Computed values

* amorphous phase of InGaZnO4 (3 K/ps quench), O atom (bonded to 2 In, 1 Ga and 1 Zn; 3.87 Å from the defect) at an O vacancy (charge +2; the missing O was bonded to 1 In, 1 Ga and 2 Zn; nearest metals Zn at 2.2 Å, In at 2.5 Å, Ga at 2.7 Å, Zn at 3.0 Å and In at 3.5 Å): DFT-r2SCAN (remark: such values missed their lab check; a learned potential made the glass; includes a lasting rearrangement of the glass) ¹⁷O quadrupole coupling C_Q (eQV_zz/h) -1.73 MHz, EFG asymmetry parameter η 0.70